Computed values

With PBEsol, we obtain for Sr2Cs2SbAs (P4mm) (remark: doubtful) an average electronic part of the relative permittivity of 6.415, an isotropic average of the lattice thermal conductivity tensor at 300 K of 0.645 W m-1 K-1, a lattice contribution to the thermal conductivity normal to the c axis at 300 K of 0.748 W m-1 K-1, a lattice contribution to the c-axis thermal conductivity at 300 K of 0.439 W m-1 K-1, an average κL at 300 K (isotopically pure) of 0.646 W m-1 K-1 and a n∞ (orientational average) of 2.533.